| Formula | Space group | Theory | Remark | Magnetic moment per atom [μB per atom] |
|---|---|---|---|---|
| barium yttrium germanide BaYGe<sub>2</sub> | P4/mmm, tetragonal | DFT (r2SCAN) | the magnetic order is undecided | 0.00 |